Simulation summary

- SiN2O7 in #176: DFT (LDA) (remark: doubtful) near-Fermi-level density of states (DOS, window half-width ≈ 0.4 eV) 0.392 states/eV per atom